Relaxed structures from a DFT study of Zn at the coincidence interface of Mo(110) with Si-terminated 3C-SiC(111)

They can include metastable forms and reference structures, such as a clean host or a free molecule. Learned potentials proposed many of the starting structures, and made any amorphous part.

A periodic cell (C40Mo69Si40Zn), relaxed in r2SCAN with the first 32 atoms held:
150
Lattice="-2.7286 7.7175 0 -10.9142 0 0 0.1092 -0.5503 23.1472" pbc="T T T"
Si -10.949 0.038 20.033
Si -5.492 0.038 20.033
Si -10.917 6.227 20.016
Si -5.46 6.227 20.016
Si -8.182 1.572 20.094
Si -2.725 1.572 20.094
Si -10.912 3.148 20.081
Si -5.455 3.148 20.081
Si -8.202 4.701 20.083
Si -2.745 4.701 20.083
C -7.278 0.025 20.551
C -1.821 0.025 20.551
C -10.006 4.699 20.576
C -4.549 4.699 20.576
C -12.711 6.24 20.667
C -7.254 6.24 20.667
C -10.028 1.592 20.796
C -4.571 1.592 20.796
C -7.26 3.145 20.77
C -1.803 3.145 20.77
Mo -10.318 -0.107 22.623
Mo -4.861 -0.107 22.623
Mo -8.581 2.448 22.64
Mo -3.124 2.448 22.64
Mo -12.339 5.031 22.587
Mo -6.882 5.031 22.587
Mo -7.63 -0.115 22.688
Mo -2.173 -0.115 22.688
Mo -11.343 2.441 22.689
Mo -5.886 2.441 22.689
Mo -9.587 5.02 22.696
Mo -4.13 5.02 22.696
Mo -9.6 1.705 1.726
Mo -6.862 1.722 1.688
Mo -4.143 1.705 1.726
Mo -1.407 1.72 1.686
Mo -10.542 4.272 1.677
Mo -7.807 4.288 1.718
Mo -5.087 4.272 1.677
Mo -2.349 4.289 1.715
Mo -11.449 6.84 1.72
Mo -5.993 6.841 1.719
Mo -8.69 6.857 1.732
Mo -3.232 6.856 1.728
Mo -10.516 0.415 3.929
Mo -5.07 0.42 3.936
Mo -2.332 0.409 3.942
Mo -11.427 2.993 3.927
Mo -8.693 2.992 3.924
Mo -3.242 2.989 3.921
Mo -12.331 5.557 3.945
Mo -6.872 5.551 3.93
Mo -4.142 5.561 3.945
Mo -7.788 0.412 3.957
Mo -5.961 2.98 3.953
Mo -9.603 5.57 3.951
Mo -9.618 1.712 6.15
Mo -1.396 1.727 6.109
Mo -5.98 6.817 6.105
Mo -6.87 1.707 6.16
Mo -4.116 1.677 6.202
Mo -5.028 4.249 6.157
Mo -10.488 4.269 6.159
Mo -7.782 4.261 6.173
Mo -2.319 4.257 6.179
Mo -11.415 6.844 6.15
Mo -8.685 6.841 6.169
Mo -3.24 6.845 6.166
Zn -2.369 0.418 8.189
Mo -10.546 0.375 8.404
Mo -7.872 0.463 8.356
Mo -11.415 2.918 8.437
Mo -8.7 2.998 8.424
Mo -5.924 2.979 8.429
Mo -12.265 5.46 8.406
Mo -6.747 5.523 8.414
Mo -9.538 5.606 8.418
Mo -4.065 5.604 8.403
Mo -5.098 0.38 8.463
Mo -3.245 2.961 8.463
Mo -7.15 -0.054 10.625
Mo -1.694 -0.084 10.591
Mo -9.963 1.649 10.61
Mo -4.575 1.694 10.632
Mo -7.367 3.23 10.632
Mo -10.209 4.639 10.613
Mo -4.748 4.648 10.609
Mo -12.985 6.304 10.644
Mo -1.909 3.283 10.652
Mo -7.534 6.257 10.659
Si -0.08 0.089 12.542
Si -8.252 1.609 12.518
Si -2.803 1.614 12.491
Si -11.011 3.154 12.527
Si -5.559 3.157 12.53
Si -8.298 4.703 12.536
Si -2.839 4.713 12.533
Si -11.01 6.248 12.512
Si -5.555 6.254 12.493
Si -5.535 0.082 12.561
C -1.898 0.078 13.125
C -10.076 1.62 13.134
C -4.618 1.621 13.141
C -7.358 3.157 13.149
C -1.901 3.159 13.141
C -10.098 4.696 13.148
C -4.641 4.704 13.139
C -7.353 0.071 13.159
C -7.353 6.245 13.156
C -12.816 6.254 13.155
Si -7.334 0.063 15.046
Si -1.877 0.064 15.027
Si -10.06 1.61 15.036
Si -4.602 1.612 15.035
Si -7.337 3.149 15.04
Si -1.882 3.15 15.031
Si -10.066 4.694 15.039
Si -4.609 4.696 15.034
Si -12.787 6.238 15.041
Si -7.328 6.234 15.04
C -9.142 0.07 15.639
C -3.682 0.069 15.631
C -6.416 1.606 15.646
C -0.961 1.605 15.636
C -9.147 3.151 15.647
C -3.69 3.154 15.645
C -11.874 4.686 15.636
C -6.415 4.685 15.639
C -9.138 6.233 15.642
C -3.683 6.237 15.635
Si -9.123 0.06 17.539
Si -3.664 0.06 17.535
Si -11.856 4.683 17.54
Si -6.397 4.683 17.541
Si -9.126 6.224 17.547
Si -3.671 6.226 17.544
Si -6.403 1.602 17.555
Si -0.948 1.602 17.55
Si -9.132 3.148 17.559
Si -3.674 3.15 17.557
C -10.924 0.06 18.141
C -5.465 0.059 18.141
C -10.944 6.227 18.113
C -5.487 6.227 18.112
C -8.221 1.612 18.174
C -2.764 1.613 18.171
C -10.946 3.131 18.168
C -5.487 3.132 18.17
C -8.194 4.681 18.162
C -2.738 4.683 18.16

A periodic cell (C40Mo69Si40Zn), relaxed in r2SCAN with the first 32 atoms held:
150
Lattice="-2.7286 7.7175 0 -10.9142 0 0 0.1092 -0.5503 23.1472" pbc="T T T"
Si -10.949 0.038 20.033
Si -5.492 0.038 20.033
Si -10.917 6.227 20.016
Si -5.46 6.227 20.016
Si -8.182 1.572 20.094
Si -2.725 1.572 20.094
Si -10.912 3.148 20.081
Si -5.455 3.148 20.081
Si -8.202 4.701 20.083
Si -2.745 4.701 20.083
C -7.278 0.025 20.551
C -1.821 0.025 20.551
C -10.006 4.699 20.576
C -4.549 4.699 20.576
C -12.711 6.24 20.667
C -7.254 6.24 20.667
C -10.028 1.592 20.796
C -4.571 1.592 20.796
C -7.26 3.145 20.77
C -1.803 3.145 20.77
Mo -10.318 -0.107 22.623
Mo -4.861 -0.107 22.623
Mo -8.581 2.448 22.64
Mo -3.124 2.448 22.64
Mo -12.339 5.031 22.587
Mo -6.882 5.031 22.587
Mo -7.63 -0.115 22.688
Mo -2.173 -0.115 22.688
Mo -11.343 2.441 22.689
Mo -5.886 2.441 22.689
Mo -9.587 5.02 22.696
Mo -4.13 5.02 22.696
Mo -9.604 1.705 1.722
Mo -6.867 1.722 1.684
Mo -4.143 1.706 1.719
Mo -1.408 1.723 1.685
Mo -10.544 4.272 1.674
Mo -7.814 4.291 1.712
Mo -5.09 4.27 1.675
Mo -2.355 4.294 1.717
Mo -11.455 6.842 1.714
Mo -5.996 6.843 1.717
Mo -8.693 6.861 1.724
Mo -3.239 6.86 1.725
Mo -10.529 0.419 3.932
Mo -7.798 0.414 3.943
Mo -5.076 0.42 3.93
Mo -11.439 2.991 3.926
Mo -8.7 2.993 3.92
Mo -5.969 2.992 3.928
Mo -3.247 2.993 3.92
Mo -12.335 5.554 3.93
Mo -9.618 5.573 3.946
Mo -6.875 5.558 3.924
Mo -4.153 5.576 3.945
Mo -2.343 0.417 3.954
Mo -9.642 1.715 6.142
Mo -6.898 1.7 6.149
Mo -7.785 4.258 6.149
Mo -5.05 4.265 6.149
Mo -8.68 6.829 6.14
Mo -5.976 6.849 6.14
Mo -4.18 1.71 6.159
Mo -1.426 1.706 6.151
Mo -10.502 4.267 6.152
Mo -2.33 4.267 6.16
Mo -3.238 6.843 6.156
Mo -11.436 6.865 6.156
Mo -7.868 0.485 8.27
Mo -10.568 0.391 8.435
Mo -5.113 0.379 8.379
Mo -2.437 0.442 8.371
Mo -11.397 2.959 8.434
Mo -8.703 2.97 8.419
Mo -5.916 2.961 8.433
Mo -3.246 2.991 8.418
Mo -12.255 5.475 8.409
Mo -6.815 5.455 8.403
Mo -9.533 5.567 8.374
Mo -4.087 5.614 8.407
Zn -9.775 7.34 10.495
Mo -1.62 -0.032 10.63
Mo -4.521 1.643 10.632
Mo -10.005 1.672 10.634
Mo -1.914 3.179 10.639
Mo -7.355 3.271 10.637
Mo -10.198 4.606 10.628
Mo -4.726 4.636 10.609
Mo -12.96 6.238 10.64
Mo -7.345 6.298 10.663
Si -5.541 0.069 12.543
Si -8.239 1.592 12.497
Si -2.785 1.592 12.523
Si -11.005 3.141 12.54
Si -5.544 3.139 12.518
Si -8.273 4.71 12.523
Si -2.822 4.691 12.539
Si -10.991 6.245 12.523
Si -5.518 6.245 12.519
Si -10.951 0.07 12.565
C -10.055 1.616 13.147
C -4.609 1.606 13.136
C -7.346 3.152 13.135
C -10.077 4.694 13.14
C -4.624 4.684 13.146
C -7.345 0.069 13.172
C -1.865 0.064 13.157
C -1.89 3.144 13.154
C -12.792 6.232 13.169
C -7.34 6.249 13.155
Si -1.862 0.057 15.046
Si -10.047 1.604 15.041
Si -4.595 1.603 15.035
Si -7.326 3.143 15.029
Si -1.871 3.141 15.044
Si -10.05 4.687 15.036
Si -4.598 4.686 15.039
Si -7.318 6.23 15.041
Si -7.325 0.059 15.053
Si -12.774 6.227 15.052
C -9.134 0.063 15.648
C -3.673 0.064 15.637
C -6.406 1.604 15.649
C -0.948 1.6 15.65
C -9.134 3.146 15.647
C -3.681 3.145 15.649
C -11.859 4.677 15.641
C -6.406 4.679 15.637
C -9.127 6.228 15.645
C -3.672 6.226 15.646
Si -9.118 0.056 17.543
Si -3.66 0.056 17.538
Si -11.847 4.678 17.543
Si -6.393 4.679 17.54
Si -9.119 6.22 17.548
Si -3.664 6.22 17.549
Si -6.398 1.601 17.555
Si -0.94 1.599 17.557
Si -9.124 3.145 17.558
Si -3.669 3.144 17.56
C -10.919 0.056 18.146
C -5.461 0.057 18.143
C -10.938 6.223 18.115
C -5.483 6.224 18.114
C -8.216 1.61 18.175
C -2.759 1.609 18.175
C -10.938 3.128 18.171
C -5.483 3.13 18.172
C -8.188 4.678 18.163
C -2.731 4.678 18.163

A periodic cell (C40Mo69Si40Zn), relaxed in r2SCAN with the first 32 atoms held:
150
Lattice="-2.7286 7.7175 0 -10.9142 0 0 0.1092 -0.5503 23.1472" pbc="T T T"
Si -10.949 0.038 20.033
Si -5.492 0.038 20.033
Si -10.917 6.227 20.016
Si -5.46 6.227 20.016
Si -8.182 1.572 20.094
Si -2.725 1.572 20.094
Si -10.912 3.148 20.081
Si -5.455 3.148 20.081
Si -8.202 4.701 20.083
Si -2.745 4.701 20.083
C -7.278 0.025 20.551
C -1.821 0.025 20.551
C -10.006 4.699 20.576
C -4.549 4.699 20.576
C -12.711 6.24 20.667
C -7.254 6.24 20.667
C -10.028 1.592 20.796
C -4.571 1.592 20.796
C -7.26 3.145 20.77
C -1.803 3.145 20.77
Mo -10.318 -0.107 22.623
Mo -4.861 -0.107 22.623
Mo -8.581 2.448 22.64
Mo -3.124 2.448 22.64
Mo -12.339 5.031 22.587
Mo -6.882 5.031 22.587
Mo -7.63 -0.115 22.688
Mo -2.173 -0.115 22.688
Mo -11.343 2.441 22.689
Mo -5.886 2.441 22.689
Mo -9.587 5.02 22.696
Mo -4.13 5.02 22.696
Mo -9.615 1.706 1.72
Mo -6.876 1.724 1.683
Mo -4.156 1.708 1.721
Mo -1.421 1.724 1.684
Mo -10.556 4.274 1.673
Mo -7.82 4.293 1.711
Mo -5.098 4.275 1.674
Mo -2.365 4.292 1.713
Mo -11.464 6.843 1.712
Mo -6.007 6.845 1.712
Mo -8.703 6.862 1.727
Mo -3.248 6.862 1.729
Mo -10.552 0.421 3.924
Mo -7.822 0.422 3.949
Mo -5.089 0.424 3.923
Mo -2.358 0.42 3.948
Mo -11.455 2.993 3.932
Mo -8.721 2.996 3.915
Mo -5.996 2.995 3.932
Mo -3.265 3.003 3.922
Mo -12.355 5.565 3.933
Mo -9.633 5.578 3.938
Mo -6.888 5.56 3.935
Mo -4.175 5.581 3.943
Mo -6.908 1.713 6.137
Mo -1.458 1.713 6.148
Mo -10.53 4.273 6.138
Mo -7.83 4.271 6.148
Mo -8.725 6.849 6.14
Mo -11.465 6.856 6.14
Mo -6.014 6.86 6.148
Mo -9.658 1.715 6.152
Mo -4.194 1.713 6.154
Mo -5.074 4.261 6.166
Mo -2.364 4.27 6.162
Mo -3.272 6.848 6.165
Mo -8.76 2.963 8.347
Mo -6.839 5.518 8.348
Mo -7.93 0.438 8.352
Mo -5.19 0.436 8.417
Mo -2.472 0.473 8.406
Mo -11.417 2.982 8.404
Mo -5.986 2.977 8.376
Mo -3.3 3.006 8.413
Mo -12.297 5.481 8.389
Mo -9.557 5.609 8.396
Mo -4.121 5.637 8.432
Mo -10.631 0.39 8.452
Zn -7.462 3.717 10.435
Mo -7.145 -0.129 10.631
Mo -9.918 1.622 10.621
Mo -4.42 1.598 10.626
Mo -1.859 3.159 10.616
Mo -10.214 4.634 10.614
Mo -4.726 4.58 10.619
Mo -12.92 6.227 10.645
Mo -7.379 6.429 10.617
Mo -1.629 -0.015 10.66
Si -8.198 1.608 12.493
Si -2.748 1.586 12.543
Si -10.959 3.122 12.525
Si -5.543 3.121 12.505
Si -8.232 4.69 12.539
Si -2.802 4.671 12.524
Si -10.971 6.223 12.533
Si -5.492 6.223 12.512
Si -10.925 0.054 12.565
Si -5.499 0.075 12.553
C -10.021 1.593 13.142
C -4.577 1.603 13.142
C -1.85 3.134 13.148
C -10.041 4.674 13.138
C -4.6 4.664 13.138
C -7.307 6.236 13.147
C -1.838 0.045 13.159
C -7.313 0.053 13.152
C -7.319 3.134 13.175
C -12.768 6.21 13.166
Si -7.305 0.048 15.041
Si -1.842 0.046 15.045
Si -10.026 1.596 15.038
Si -4.575 1.597 15.038
Si -1.848 3.134 15.041
Si -10.032 4.676 15.038
Si -4.583 4.675 15.032
Si -12.757 6.215 15.049
Si -7.296 6.225 15.041
Si -7.309 3.132 15.054
C -9.114 0.053 15.639
C -3.654 0.058 15.638
C -0.93 1.591 15.647
C -3.661 3.138 15.647
C -11.841 4.669 15.642
C -6.387 4.675 15.644
C -9.109 6.22 15.639
C -3.655 6.215 15.643
C -6.388 1.588 15.654
C -9.122 3.137 15.658
Si -9.106 0.051 17.539
Si -3.649 0.051 17.539
Si -11.837 4.673 17.543
Si -6.381 4.676 17.542
Si -9.109 6.215 17.546
Si -3.654 6.214 17.548
Si -6.387 1.592 17.557
Si -0.93 1.593 17.555
Si -9.117 3.14 17.563
Si -3.658 3.14 17.558
C -10.91 0.051 18.143
C -5.451 0.051 18.145
C -10.929 6.219 18.114
C -5.472 6.22 18.116
C -8.208 1.604 18.176
C -2.75 1.605 18.174
C -10.932 3.123 18.174
C -5.474 3.124 18.171
C -8.18 4.674 18.164
C -2.723 4.674 18.163

A periodic cell (C40Mo69Si40Zn), relaxed in r2SCAN with the first 32 atoms held:
150
Lattice="-2.7286 7.7175 0 -10.9142 0 0 0.1092 -0.5503 23.1472" pbc="T T T"
Si -10.949 0.038 20.033
Si -5.492 0.038 20.033
Si -10.917 6.227 20.016
Si -5.46 6.227 20.016
Si -8.182 1.572 20.094
Si -2.725 1.572 20.094
Si -10.912 3.148 20.081
Si -5.455 3.148 20.081
Si -8.202 4.701 20.083
Si -2.745 4.701 20.083
C -7.278 0.025 20.551
C -1.821 0.025 20.551
C -10.006 4.699 20.576
C -4.549 4.699 20.576
C -12.711 6.24 20.667
C -7.254 6.24 20.667
C -10.028 1.592 20.796
C -4.571 1.592 20.796
C -7.26 3.145 20.77
C -1.803 3.145 20.77
Mo -10.318 -0.107 22.623
Mo -4.861 -0.107 22.623
Mo -8.581 2.448 22.64
Mo -3.124 2.448 22.64
Mo -12.339 5.031 22.587
Mo -6.882 5.031 22.587
Mo -7.63 -0.115 22.688
Mo -2.173 -0.115 22.688
Mo -11.343 2.441 22.689
Mo -5.886 2.441 22.689
Mo -9.587 5.02 22.696
Mo -4.13 5.02 22.696
Mo -9.604 1.712 1.728
Mo -6.869 1.728 1.691
Mo -4.15 1.713 1.727
Mo -1.412 1.729 1.688
Mo -10.55 4.279 1.678
Mo -7.815 4.298 1.716
Mo -5.091 4.277 1.678
Mo -2.361 4.297 1.718
Mo -11.458 6.848 1.718
Mo -5.997 6.849 1.724
Mo -8.699 6.867 1.73
Mo -3.241 6.869 1.729
Mo -10.541 0.433 3.938
Mo -5.076 0.431 3.936
Mo -11.446 3.004 3.932
Mo -8.71 3.004 3.921
Mo -5.988 3.005 3.933
Mo -3.252 3.004 3.927
Mo -12.341 5.572 3.938
Mo -6.883 5.57 3.933
Mo -7.803 0.422 3.955
Mo -2.356 0.434 3.968
Mo -9.612 5.582 3.957
Mo -4.16 5.588 3.951
Mo -9.649 1.726 6.146
Mo -6.905 1.711 6.141
Mo -5.042 4.307 6.14
Mo -4.213 1.748 6.186
Mo -1.442 1.729 6.156
Mo -10.51 4.281 6.15
Mo -7.784 4.27 6.176
Mo -2.341 4.289 6.169
Mo -8.702 6.849 6.155
Mo -11.447 6.869 6.153
Mo -5.989 6.874 6.159
Mo -3.245 6.866 6.162
Mo -10.589 0.412 8.425
Mo -5.127 0.36 8.431
Mo -7.862 0.521 8.368
Mo -2.436 0.485 8.374
Zn -5.931 2.924 8.415
Mo -11.392 2.997 8.404
Mo -8.722 3.009 8.433
Mo -3.26 3.008 8.443
Mo -6.819 5.448 8.403
Mo -12.265 5.514 8.392
Mo -9.563 5.625 8.405
Mo -4.103 5.632 8.42
Mo -7.118 -0.133 10.627
Mo -1.668 -0.074 10.639
Mo -9.961 1.632 10.625
Mo -4.466 1.633 10.569
Mo -7.363 3.203 10.618
Mo -1.87 3.177 10.619
Mo -10.178 4.605 10.604
Mo -4.726 4.59 10.608
Mo -12.929 6.272 10.645
Mo -7.41 6.302 10.614
Si -5.491 0.057 12.545
Si -8.217 1.578 12.5
Si -2.77 1.579 12.511
Si -10.98 3.122 12.525
Si -5.526 3.121 12.513
Si -8.256 4.683 12.502
Si -2.808 4.675 12.512
Si -10.978 6.217 12.518
Si -5.515 6.219 12.512
Si -10.952 0.053 12.561
C -7.316 0.043 13.145
C -10.037 1.591 13.137
C -4.587 1.592 13.138
C -7.324 3.13 13.132
C -1.869 3.128 13.138
C -10.059 4.667 13.135
C -4.607 4.666 13.138
C -7.32 6.221 13.148
C -1.86 0.045 13.152
C -12.78 6.213 13.157
Si -7.311 0.043 15.036
Si -1.856 0.043 15.041
Si -10.037 1.59 15.035
Si -4.583 1.592 15.036
Si -7.318 3.13 15.028
Si -1.859 3.129 15.033
Si -10.042 4.673 15.032
Si -4.587 4.673 15.032
Si -12.765 6.213 15.042
Si -7.308 6.214 15.036
C -9.121 0.049 15.634
C -3.666 0.05 15.634
C -6.399 1.588 15.64
C -0.939 1.588 15.642
C -9.126 3.134 15.643
C -3.669 3.134 15.644
C -11.85 4.665 15.636
C -6.396 4.666 15.633
C -9.118 6.215 15.637
C -3.662 6.214 15.639
Si -9.111 0.048 17.537
Si -3.655 0.048 17.537
Si -11.843 4.671 17.54
Si -6.387 4.671 17.538
Si -9.115 6.214 17.545
Si -3.658 6.213 17.546
Si -6.394 1.592 17.551
Si -0.935 1.591 17.552
Si -9.119 3.138 17.556
Si -3.662 3.138 17.557
C -10.914 0.05 18.141
C -5.457 0.05 18.14
C -10.933 6.217 18.112
C -5.477 6.217 18.111
C -8.212 1.603 18.172
C -2.754 1.603 18.172
C -10.934 3.122 18.169
C -5.478 3.122 18.168
C -8.184 4.672 18.16
C -2.727 4.672 18.161

A periodic cell (C40Mo69Si40Zn), relaxed in r2SCAN with the first 32 atoms held:
150
Lattice="-2.7286 7.7175 0 -10.9142 0 0 0.1092 -0.5503 23.1472" pbc="T T T"
Si -10.949 0.038 20.033
Si -5.492 0.038 20.033
Si -10.917 6.227 20.016
Si -5.46 6.227 20.016
Si -8.182 1.572 20.094
Si -2.725 1.572 20.094
Si -10.912 3.148 20.081
Si -5.455 3.148 20.081
Si -8.202 4.701 20.083
Si -2.745 4.701 20.083
C -7.278 0.025 20.551
C -1.821 0.025 20.551
C -10.006 4.699 20.576
C -4.549 4.699 20.576
C -12.711 6.24 20.667
C -7.254 6.24 20.667
C -10.028 1.592 20.796
C -4.571 1.592 20.796
C -7.26 3.145 20.77
C -1.803 3.145 20.77
Mo -10.318 -0.107 22.623
Mo -4.861 -0.107 22.623
Mo -8.581 2.448 22.64
Mo -3.124 2.448 22.64
Mo -12.339 5.031 22.587
Mo -6.882 5.031 22.587
Mo -7.63 -0.115 22.688
Mo -2.173 -0.115 22.688
Mo -11.343 2.441 22.689
Mo -5.886 2.441 22.689
Mo -9.587 5.02 22.696
Mo -4.13 5.02 22.696
Mo -9.614 1.699 1.725
Mo -6.876 1.715 1.689
Mo -4.157 1.699 1.726
Mo -1.422 1.717 1.69
Mo -10.553 4.265 1.678
Mo -7.822 4.285 1.719
Mo -5.096 4.264 1.681
Mo -2.366 4.286 1.716
Mo -11.464 6.837 1.72
Mo -6.007 6.835 1.72
Mo -8.702 6.855 1.731
Mo -3.248 6.855 1.73
Mo -10.555 0.408 3.934
Mo -5.094 0.409 3.933
Mo -11.453 2.98 3.934
Mo -8.711 2.973 3.941
Mo -5.998 2.977 3.936
Mo -3.264 2.981 3.925
Mo -12.359 5.546 3.937
Mo -6.891 5.542 3.936
Mo -9.636 5.558 3.942
Mo -7.823 0.406 3.954
Mo -2.36 0.402 3.953
Mo -4.184 5.563 3.957
Mo -11.478 6.84 6.148
Mo -8.74 6.803 6.124
Mo -9.666 1.695 6.158
Mo -6.891 1.665 6.204
Mo -4.201 1.692 6.157
Mo -1.464 1.694 6.159
Mo -7.818 4.229 6.162
Mo -5.065 4.241 6.164
Mo -10.528 4.251 6.155
Mo -2.36 4.253 6.16
Mo -6.029 6.833 6.169
Mo -3.274 6.831 6.155
Zn -5.251 0.274 8.417
Mo -10.666 0.394 8.426
Mo -8.016 0.429 8.401
Mo -2.516 0.41 8.39
Mo -11.414 2.97 8.415
Mo -8.743 2.972 8.42
Mo -3.278 2.97 8.428
Mo -12.307 5.447 8.396
Mo -6.845 5.391 8.396
Mo -9.552 5.634 8.406
Mo -4.125 5.601 8.412
Mo -5.933 2.933 8.454
Mo -7.118 -0.045 10.599
Mo -1.654 -0.03 10.626
Mo -9.943 1.628 10.626
Mo -4.506 1.631 10.634
Mo -1.879 3.21 10.627
Mo -7.342 3.262 10.628
Mo -10.197 4.627 10.598
Mo -4.716 4.627 10.614
Mo -12.896 6.291 10.627
Mo -7.366 6.333 10.588
Si -5.49 0.069 12.54
Si -8.213 1.605 12.507
Si -2.763 1.602 12.509
Si -5.52 3.147 12.52
Si -10.971 3.15 12.516
Si -8.248 4.723 12.505
Si -2.797 4.704 12.517
Si -5.512 6.244 12.513
Si -10.964 6.251 12.504
Si -10.944 0.073 12.552
C -1.851 0.067 13.146
C -10.033 1.615 13.132
C -4.581 1.614 13.127
C -7.322 3.16 13.132
C -1.862 3.151 13.135
C -10.051 4.701 13.129
C -4.599 4.692 13.139
C -7.307 0.072 13.153
C -12.77 6.242 13.155
C -7.313 6.248 13.165
Si -7.305 0.061 15.039
Si -1.848 0.06 15.038
Si -10.032 1.608 15.032
Si -4.576 1.61 15.029
Si -7.312 3.149 15.028
Si -1.853 3.146 15.031
Si -10.036 4.693 15.027
Si -4.581 4.692 15.033
Si -12.757 6.232 15.04
Si -7.303 6.234 15.046
C -9.116 0.067 15.635
C -3.658 0.07 15.634
C -6.391 1.607 15.639
C -0.934 1.603 15.64
C -3.664 3.15 15.641
C -9.122 3.151 15.64
C -11.845 4.682 15.633
C -6.39 4.683 15.636
C -9.115 6.232 15.641
C -3.656 6.231 15.638
Si -9.108 0.059 17.537
Si -3.651 0.06 17.537
Si -11.839 4.681 17.538
Si -6.383 4.681 17.539
Si -9.113 6.223 17.546
Si -3.655 6.223 17.545
Si -6.389 1.602 17.551
Si -0.932 1.601 17.552
Si -9.116 3.148 17.555
Si -3.659 3.147 17.555
C -10.911 0.059 18.141
C -5.454 0.059 18.141
C -10.932 6.225 18.112
C -5.474 6.226 18.111
C -8.208 1.612 18.171
C -2.751 1.612 18.172
C -10.932 3.13 18.168
C -5.474 3.131 18.168
C -8.181 4.681 18.161
C -2.724 4.68 18.16

A periodic cell (C40Mo69Si40Zn), relaxed in r2SCAN with the first 32 atoms held:
150
Lattice="-2.7286 7.7175 0 -10.9142 0 0 0.1092 -0.5503 23.1472" pbc="T T T"
Si -10.949 0.038 20.033
Si -5.492 0.038 20.033
Si -10.917 6.227 20.016
Si -5.46 6.227 20.016
Si -8.182 1.572 20.094
Si -2.725 1.572 20.094
Si -10.912 3.148 20.081
Si -5.455 3.148 20.081
Si -8.202 4.701 20.083
Si -2.745 4.701 20.083
C -7.278 0.025 20.551
C -1.821 0.025 20.551
C -10.006 4.699 20.576
C -4.549 4.699 20.576
C -12.711 6.24 20.667
C -7.254 6.24 20.667
C -10.028 1.592 20.796
C -4.571 1.592 20.796
C -7.26 3.145 20.77
C -1.803 3.145 20.77
Mo -10.318 -0.107 22.623
Mo -4.861 -0.107 22.623
Mo -8.581 2.448 22.64
Mo -3.124 2.448 22.64
Mo -12.339 5.031 22.587
Mo -6.882 5.031 22.587
Mo -7.63 -0.115 22.688
Mo -2.173 -0.115 22.688
Mo -11.343 2.441 22.689
Mo -5.886 2.441 22.689
Mo -9.587 5.02 22.696
Mo -4.13 5.02 22.696
Mo -9.605 1.714 1.723
Mo -6.869 1.727 1.683
Mo -4.15 1.711 1.721
Mo -1.414 1.727 1.684
Mo -10.552 4.279 1.671
Mo -7.816 4.297 1.712
Mo -5.093 4.278 1.673
Mo -2.358 4.297 1.71
Mo -11.459 6.847 1.716
Mo -6.001 6.849 1.714
Mo -8.698 6.865 1.724
Mo -3.24 6.868 1.725
Mo -10.544 0.43 3.925
Mo -7.807 0.427 3.944
Mo -5.08 0.431 3.931
Mo -11.442 3.003 3.929
Mo -8.717 3.002 3.913
Mo -5.989 3 3.932
Mo -3.251 3.004 3.913
Mo -12.341 5.571 3.931
Mo -9.618 5.582 3.945
Mo -6.884 5.569 3.925
Mo -4.166 5.584 3.94
Mo -2.351 0.428 3.952
Mo -9.636 1.731 6.149
Mo -6.9 1.726 6.146
Mo -1.444 1.725 6.145
Mo -10.505 4.281 6.149
Mo -5.047 4.278 6.132
Mo -11.457 6.868 6.132
Mo -8.72 6.868 6.145
Mo -5.989 6.862 6.144
Mo -4.186 1.719 6.161
Mo -7.787 4.289 6.17
Mo -2.351 4.278 6.153
Mo -3.253 6.862 6.15
Mo -6.781 5.492 8.297
Mo -10.606 0.414 8.417
Mo -5.16 0.412 8.412
Mo -7.911 0.466 8.363
Mo -2.436 0.502 8.377
Mo -11.4 2.989 8.413
Mo -8.723 3 8.43
Mo -5.947 2.997 8.413
Mo -3.268 3.022 8.408
Mo -12.296 5.501 8.379
Mo -9.584 5.612 8.373
Mo -4.112 5.633 8.409
Zn -7.764 6.172 10.504
Mo -1.653 -0.101 10.638
Mo -7.161 0.02 10.645
Mo -9.93 1.62 10.625
Mo -4.521 1.625 10.626
Mo -1.879 3.178 10.624
Mo -10.249 4.605 10.597
Mo -4.713 4.598 10.617
Mo -12.918 6.278 10.635
Mo -7.372 3.277 10.653
Si -5.491 0.025 12.549
Si -8.216 1.595 12.526
Si -2.773 1.573 12.509
Si -10.978 3.126 12.525
Si -5.529 3.129 12.531
Si -2.805 4.682 12.519
Si -10.973 6.233 12.513
Si -5.536 6.205 12.518
Si -10.954 0.055 12.57
Si -8.248 4.7 12.554
C -10.039 1.596 13.14
C -4.589 1.585 13.132
C -1.867 3.127 13.137
C -10.06 4.681 13.141
C -7.312 0.05 13.157
C -1.863 0.039 13.15
C -7.326 3.137 13.157
C -4.601 4.668 13.15
C -12.777 6.221 13.161
C -7.313 6.221 13.202
Si -7.311 0.046 15.045
Si -1.857 0.044 15.041
Si -10.038 1.594 15.041
Si -4.583 1.591 15.035
Si -7.315 3.135 15.046
Si -1.861 3.13 15.033
Si -10.047 4.679 15.039
Si -4.587 4.674 15.04
Si -12.765 6.216 15.046
Si -7.306 6.22 15.071
C -9.122 0.053 15.639
C -3.662 0.058 15.648
C -6.397 1.59 15.647
C -0.94 1.589 15.643
C -9.128 3.138 15.649
C -3.67 3.133 15.646
C -11.854 4.667 15.639
C -3.663 6.217 15.643
C -6.392 4.666 15.653
C -9.123 6.218 15.652
Si -9.112 0.05 17.54
Si -3.653 0.053 17.544
Si -11.845 4.672 17.542
Si -6.384 4.671 17.548
Si -3.659 6.215 17.548
Si -6.392 1.593 17.556
Si -0.936 1.593 17.554
Si -9.12 3.14 17.56
Si -3.663 3.138 17.558
Si -9.118 6.215 17.552
C -10.914 0.052 18.143
C -5.457 0.051 18.145
C -10.937 6.218 18.116
C -5.477 6.219 18.116
C -8.212 1.604 18.174
C -2.753 1.606 18.176
C -10.935 3.123 18.171
C -5.477 3.122 18.173
C -8.185 4.673 18.165
C -2.728 4.673 18.162
